Formula; System; Theory; Remark; Bond strength (BDE, 0 K) [eV]
the gas-phase dissociation CHFI2 → CHI2 + F; -; r2SCAN-D4//ωB97X-D3(BJ); not checked against measurements; 4.32
gas-phase dissociation Ru(CO)4(thf) → Ru(CO)4 + THF; thf: tetrahydrofuran; ωB97M-V//ωB97X-D3(BJ); not checked against measurements; 0.66